Compound	Case	Method	Remark	Result
single Ge vacancy in the near-interface region of Al2O3 on (001)-oriented Ge	3.3 Å into the Ge from interface 1, the upper (001) face of Ge against Al2O3, at a site bonded to 4 Ge	HSE06 hybrid DFT	one site in one model; one charge is only metastable; not converged with the cell's size; this method missed its lab check	unrelaxed charge transition level (-2 → -3, initial-state geometry) with respect to the valence band top of Ge 0.83 eV; lattice relaxation energy following the vertical -2 → -3 transition 0.11 eV; unrelaxed charge transition level (-3 → -2, initial-state geometry) with respect to the valence band top of Ge 0.61 eV; lattice relaxation energy following the vertical -3 → -2 transition 0.11 eV; ΔQ between the relaxed geometries of charge states -2 and -3 2.7 amu^½ Å
an O vacancy near the interface of GeO2 on Ge(001)	4.8 Å into the amorphous GeO2 from interface 1, at a site bonded to 2 Ge	HSE06 hybrid DFT	one site in one model; one charge is only metastable; this method missed its lab check; includes rebonding	unrelaxed charge transition level (+1 → 0, initial-state geometry) with respect to the valence band top of Ge 0.87 eV; lattice relaxation energy following the vertical +1 → 0 transition 1.28 eV; ΔQ between the relaxed geometries of charge states +1 and 0 21.0 amu^½ Å